{"compound": "HgB2C8N8", "space_group": "#164", "system": "ultrathin sheet, number of layers: 1", "method": "MACE-MPA-0+D3(BJ) (machine-learned potential)", "cleavage energy [J/m²]": 0.6}